We ran r2SCAN on HfTaAlC (P-6m2) (remark: doubtful) and found that its E − E(P3̄m1 order, 0% unlike pairs) is -25.81 meV per atom.